ωB97X-D3(BJ) run on gas-phase insertion SiH(N(CH3)2)3 + SiCl2 → CH3N(CH3)Si(N(CH3)2)(SiHCl2)N(CH3)CH3 finished: activation entropy at 298 K and 1 bar relative to the separated reactants on the singlet surface = -177.5 J/(mol K), change in zero-point energy on going from the free reactants to the singlet transition state = 5.9 kJ/mol
ωB97X-D3(BJ) run on the gas-phase insertion SiF4 + SiF2 → SiF3SiF3 finished: activation entropy at 298 K and 1 bar relative to the separated reactants on the singlet surface = -150.2 J/(mol K), change in zero-point energy on going from the free reactants to the singlet transition state = 2.5 kJ/mol
ωB97X-D3(BJ) run on gas-phase abstraction from the niobium complex Nb(N(CH3)2)5 by CH3, yielding Nb(CH3NCH2)(N(CH3)2)4 and CH4 finished: S(TS) − S(separated reactants) at 298 K and 1 bar on the doublet spin surface = -131.9 J/(mol K), ZPE correction to the doublet barrier height measured from the isolated reactants = -2.2 kJ/mol
ωB97X-D3(BJ) run on the gas-phase abstraction SiH(CH3)3 + CF3 → Si(CH3)3 + CHF3 finished: S(TS) − S(separated reactants) at 298 K and 1 bar on the doublet spin surface = -137.5 J/(mol K), ZPE correction to the doublet barrier height measured from the isolated reactants = -8.0 kJ/mol
ωB97X-D3(BJ) (ωB97X-V for some structures) run on gas-phase reaction between RuOF4 and SiF2 yielding the insertion product RuO(SiF3)F3 finished: activation entropy at 298 K and 1 bar relative to the separated reactants on the singlet surface = -153.4 J/(mol K), change in zero-point energy on going from the free reactants to the singlet transition state = 1.9 kJ/mol
ωB97X-D3(BJ) run on the gas-phase protolysis SiCl2(OCH3)2 + CH3OH → SiCl(OCH3)3 + HCl finished: activation entropy at 298 K and 1 bar relative to the separated reactants on the singlet surface = -175.9 J/(mol K), change in zero-point energy on going from the free reactants to the singlet transition state = 6.9 kJ/mol
ωB97X-D3(BJ) run on the gas-phase ligand exchange BCl3 + Si(CH3)3(N(CH3)2) → BCl2N(CH3)2 + SiCl(CH3)3 finished: activation entropy at 298 K and 1 bar relative to the separated reactants on the singlet surface = -215.8 J/(mol K), change in zero-point energy on going from the free reactants to the singlet transition state = 12.3 kJ/mol
ωB97X-D3(BJ) run on the gas-phase ligand exchange Al(CH3)2Cl + BCl3 → Al(CH3)Cl2 + BCl2CH3 finished: activation entropy at 298 K and 1 bar relative to the separated reactants on the singlet surface = -180.5 J/(mol K), change in zero-point energy on going from the free reactants to the singlet transition state = 4.7 kJ/mol
ωB97X-D3(BJ) run on the gas-phase oxidative addition IrCl3 + SiH2Cl2 → Ir(SiH2Cl)Cl4 finished: ΔS‡ for the triplet channel referenced to the isolated reactants (T = 298 K, p = 1 bar) = -179.8 J/(mol K), zero-point correction to the triplet barrier height measured from the separated reactants = 3.1 kJ/mol
ωB97X-D3(BJ) run on gas-phase reaction WH3F3 + H2 → WH4F2 + HF finished: activation entropy at 298 K and 1 bar relative to the separated reactants on the singlet surface = -123.9 J/(mol K), change in zero-point energy on going from the free reactants to the singlet transition state = 10.5 kJ/mol
ωB97X-D3(BJ) run on gas-phase abstraction pathway from Ga(C2H5)3 + NH2 to Ga(C2H4)(C2H5)2 + NH3 finished: S(TS) − S(separated reactants) at 298 K and 1 bar on the doublet spin surface = -165.9 J/(mol K), ZPE correction to the doublet barrier height measured from the isolated reactants = 3.9 kJ/mol
ωB97X-D3(BJ) run on gas-phase reaction SiHCl(CH3)2 + H2 → SiH2ClCH3 + CH4 finished: activation entropy at 298 K and 1 bar relative to the separated reactants on the singlet surface = -118.1 J/(mol K), change in zero-point energy on going from the free reactants to the singlet transition state = 13.8 kJ/mol
PBE0-D3(BJ) run on gas-phase reaction Y(OMe)3 → YH(OMe)2 + HCHO (remark: not checked against measurements; the saddle lies below the separated products) finished: entropy change from reactants to transition state at 298 K and 1 bar, one step = -2 J/(mol K)
ωB97X-D3(BJ) run on gas-phase reaction Hf(CH3O)(MeCp)2(CH3) + B(OH)(OSiH3)2 → Hf(OB(OSiH3)2)(CH3O)(MeCp)2 + CH4, second reactant: a molecular model of boron's hydroxyl; surface modeled: silica (remark: another of the model's groups binds in the highest saddle, which may lie too low) finished: activation entropy at 298 K and 1 bar relative to the separated reactants on the singlet surface = -247.8 J/(mol K), change in zero-point energy on going from the free reactants to the singlet transition state = 0.4 kJ/mol
ωB97X-D3(BJ) run on gas-phase protolysis Pt(CH3)3Cp + CH3OH → Pt(CH3O)(CH3)3 + CpH finished: activation entropy at 298 K and 1 bar relative to the separated reactants on the singlet surface = -183.3 J/(mol K), change in zero-point energy on going from the free reactants to the singlet transition state = -2.8 kJ/mol
ωB97X-D3(BJ) run on the gas-phase protolysis Pt(MeCp)(CH3)(OH)2 + H2O → Pt(MeCp)(OH)3 + CH4 finished: activation entropy at 298 K and 1 bar relative to the separated reactants on the singlet surface = -161.1 J/(mol K), change in zero-point energy on going from the free reactants to the singlet transition state = -2.1 kJ/mol